| Formula | Symmetry | Case | Theory | Remark | Result |
|---|---|---|---|---|---|
| Cd3Hg2S3Se2 | C2 | - | HSE06 | - | smallest interatomic separation 2.550 Å |
| RhSb | - | slab model of the (001) surface, ~10 Å thick | HISS | doubtful | E_vac − E_F 4.95 eV |